Hg2MgZn2S2Te3 (space group Pm, #6)
functional: DFT (PBEsol)
mixing energy relative to Hg2Zn3S2Te3 and Hg2Mg3S2Te3 in the Cm structure: -7.817 meV/atom

Hg4Mg5ZnS4Te6 (space group Pm, #6)
functional: DFT (PBEsol)
mixing energy relative to Hg2Zn3S2Te3 and Hg2Mg3S2Te3 in the Cm structure: -8.353 meV/atom